First-principles data

compound	space group	system	measured	method	remark	result
Pt2Pd4In (001)	C2/m, No. 12	film thickness 12.5 Å	-	r2SCAN+SOC	-	work function 5.3 eV
LaH2Cl	-	sheet	-	WC	-	electron affinity 4.0 eV
CuBiMo2O8	P1, No. 1	neutral bismuth-on-molybdenum antisite (5-fold site), 36-atom host supercell	-	r2SCAN meta-GGA	-	mean outward shift of the defect site's first shell of neighbours 0.347 Å; largest shift of a host atom 1.006 Å
CaSb3	C2/m	neutral Sb vacancy (5-fold site), 32-atom cell, Sb-rich	-	rMS-RPBEl	doubtful: it includes the strain energy of another functional's geometry	formation energy 0.7 eV
ScHf3Pt2 (110)	Pmc2_1, No. 26	film thickness 7.9 Å	-	HSE06 hybrid DFT	-	work function 3.3 eV
ordered Hf0.5Ti1.5Ga (110)	Pmc2_1, No. 26	film thickness 9.5 Å	-	HSE03	-	work function 3.3 eV
Pd2Ni (110)	Immm, No. 71	film thickness 10.8 Å	-	WC	-	work function 5.2 eV
Nb7Mo5	Cmmm, No. 65	neutral nitrogen interstitial, 24-atom host supercell	-	HISS	-	density of states within about 0.4 eV of the Fermi level 0.539 states/eV per atom
TiNi2Al (110)	Fm-3m, No. 225	film thickness 4.1 Å	-	WC	-	density of states within about 0.2 eV of the Fermi level 1.135 states/eV per atom
TiTa2Ru4Al	R-3m, No. 166	-	-	PET-MAD-S 1.6 (machine-learned potential)	-	elastic constant C44 93.87 GPa; Poisson's ratio (Hill average) 0.288; longitudinal speed of sound in a polycrystal 5.161 km/s; transverse speed of sound in a polycrystal 2.814 km/s; elastic Debye temperature 379.1 K
Sc6BiSe3	P2_1/m, No. 11	-	-	optB88-vdW	-	density of states within about 0.4 eV of the Fermi level 0.762 states/eV per atom
KTlCl2	Fm-3m	(110) surface, 8.0 Å film	-	TASK	-	electron affinity 0.5 eV
Hf2TaS3Se3	R3, No. 146	nanosheet, 1L	-	r2SCAN-L	doubtful	work function 4.9 eV
Ag6Cu (11-20)	R-3m, No. 166	film thickness 7.1 Å	-	HISS	-	theoretical band gap 0.0 eV
AlAs (110)	-	film thickness 16.1 Å	AlAs (F-43m): ionisation energy = 6 eV	GGA-PBEsol	-	ionization potential 5.4 eV
Ba2SrTi3O9	Cm, No. 8	yttrium replacing barium, 1 out of 4	-	HSE06 hybrid DFT	-	theoretical widest gap near the Fermi level 3.563 eV; theoretical gap between filled and empty levels 0.000 eV